Simulation summary

Crystal  Symmetry  System  Theory  Result
Au₅Cu₄Al  P4/mmm, no. 123  Hg_Au defect (next to 2 Au and 8 Cu), on 1 of 20 sublattice sites  DFT (r2SCAN)  substitution energy E_sub 0.43 eV
(110) MnRu₂As surface  Fm3̄m, no. 225  thickness t = 8.4 Å  hybrid DFT (HSE06)  density of electronic states g(E) within roughly 0.2 eV on either side of the Fermi level 0.325 states/eV per atom; degree of spin polarisation around EF 26.46 %; maximum spin magnetic moment on a single atom 4.307 μB
barium titanium oxide (BaTiO₃)  C2/m, no. 12  (001) face, thickness t = 12.1 Å  GAM  ionisation energy 5.89 eV
MnPt₅As  P4/mmm, no. 123  -  PBEsol+DMFT  maximum dynamically screened moment of a d shell in the paramagnetic state 4.093 μB; largest equal-time local magnetic moment of any d shell 4.179 μB